Computed values

## Ga3AlAsSb3 (space group R3m)
r²SCAN results
density of electronic states g(E) within roughly 0.2 eV on either side of the Fermi level: 0.026 states/eV per atom

## Ti<sub>2</sub>Hf<sub>4</sub>SiGe<sub>3</sub> (space group Amm2, No. 38)
GGA-PBEsol results
average volume per atom: 17 Å^3/atom

## HfTiO4 (space group P-421m)
LDA results
average volume per atom: 11 Å^3/atom

## Pt<sub>3</sub>Fe<sub>2</sub>Mn<sub>5</sub> (space group P4/mmm, No. 123), on the lattice of Mn5Fe2Ni3
GGA-PBEsol results
density of electronic states g(E) within roughly 0.2 eV on either side of the Fermi level: 1.169 states/eV per atom
spin polarization around the Fermi energy: 9.29 %
maximum local spin moment: 3.338 μB

## Ga<sub>4</sub>CoSc<sub>5</sub> (space group P4/mmm, No. 123), -1% biaxial strain in the (001) plane
PBEsol+SOC results
density of electronic states g(E) within roughly 0.2 eV on either side of the Fermi level: 0.447 states/eV per atom
maximum local spin moment: 0.765 μB
maximum absolute local orbital moment: 0.036 μB

## alpha-krypton difluoride (space group I4/mmm, No. 139)
r2SCAN+D3(BJ) results
theoretical E<sub>g</sub>: 3.5 eV

## AuAg2Te2 (space group C2/m, no. 12), under biaxial strain of -1.2% in the (010) plane
GGA-PBEsol results
R(589 nm): 56.02 %
n(589 nm): 2.666
k (589 nm): 3.288
n(193 nm): 1.193
k (193 nm): 1.800

## BiInSe<sub>2</sub> (space group C2/c, No. 15)
r²SCAN results
enthalpy of formation: -0.4 eV/atom

## CrBrI<sub>2</sub> (space group Amm2, No. 38)
LDA results
remark: not the ground state
maximum local spin moment: 3.317 μB

## Pt<sub>2</sub>TaS<sub>3</sub>Se<sub>3</sub> (space group Cm, No. 8), +1.2% biaxial strain in the (100) plane
r2SCAN+D3(BJ) results
density of electronic states g(E) within roughly 0.2 eV on either side of the Fermi level: 0.492 states/eV per atom
energy relative to the unstrained structure: 1.523 meV per atom
half-trace of the in-plane stress tensor (compression negative): 0.952 GPa

## Ni<sub>4</sub>ZrSb (space group F-43m, No. 216), +2.4% biaxial strain in the (001) plane
SOGGA results
total magnetic moment per atom: 0.2 μB/atom

## LiBSe<sub>2</sub> (space group I-42d, No. 122), -1% uniaxial strain along [001]
rSCAN results
energy at which optical absorption first reaches 10 per micrometre: 4.155 eV
R(589 nm): 20.04 %
n(589 nm): 2.621
k (589 nm): 0.000
n(193 nm): 2.554
k (193 nm): 2.504